Computed values

AuTiP (space group Pm)
functional: r2SCAN+rVV10
calculated density: 9.41 g/cm^3
ΔE vs. competing phases: 49 meV per atom
cohesive energy per atom: 4.93 eV per atom
density of states at the Fermi level: 0.35 per eV per atom

trititanium pentoxide (Ti3O5) (space group Cmc21)
functional: r2SCAN+U
calculated density: 3.92 g/cm^3
ΔE vs. competing phases: -11 meV per atom
measured: Ti3O5 (monoclinic, C2/m): density 4.24 g/cm³ (theoretical density)

RhSc3O6 (space group Ia-3)
functional: r2SCAN+rVV10
calculated density: 4.81 g/cm^3
ΔE vs. competing phases: 30 meV per atom
cohesive energy per atom: 6.68 eV per atom

Ti3C (space group P-3m1)
functional: r²SCAN
calculated density: 4.51 g/cm^3
ΔE vs. competing phases: 49 meV per atom
cohesive energy per atom: 5.93 eV per atom
density of states at the Fermi level: 0.68 per eV per atom

NiZnLa2S6 (space group P4/mnc)
functional: r2SCAN+rVV10
calculated density: 5.00 g/cm^3
ΔE vs. competing phases: 237 meV per atom
cohesive energy per atom: 4.72 eV per atom

MoCrF7 (space group P1)
functional: r2SCAN+U+rVV10
calculated density: 3.95 g/cm^3
ΔE vs. competing phases: 12 meV per atom

Al2Ge2O7 (space group P-1)
functional: r²SCAN
calculated density: 5.18 g/cm^3
ΔE vs. competing phases: 33 meV per atom
cohesive energy per atom: 5.64 eV per atom

gallium(I) oxide (Ga2O) (space group P-3m1)
functional: r²SCAN
calculated density: 6.12 g/cm^3
ΔE vs. competing phases: 170 meV per atom
cohesive energy per atom: 3.85 eV per atom
density of states at the Fermi level: 0.19 per eV per atom
measured: Ga2O (phase not stated): density 4.77 g/cm³